cubic Y6SrTe8 (Fm-3m, #225) was studied in r2SCAN+rVV10, where its mean Sr Bader volume equals 18.9 Å³, its mean Y Bader volume equals 17.1 Å³ and its mean Te Bader volume equals 43.0 Å³. monoclinic Ce2KBr6 (C2/m, #12) was studied in r2SCAN+U, where its per-atom electron population of the occupied Br(4p) states equals 5.5 and its Br 4p-band center vs. VBM (occupied states) equals -5.28 eV.